## V2AlC (space group P63/mmc), Bi migration by the vacancy mechanism, on Al's site, paired with a vacancy of Al
r²SCAN results
magnetic moment of Bi (in the lowest state): 0 μB
relaxation volume (in the lowest state): 6.8 Å³
shortest Bi-V distance (in the lowest state): 2.69 Å
shortest Bi-Al distance (in the lowest state): 2.91 Å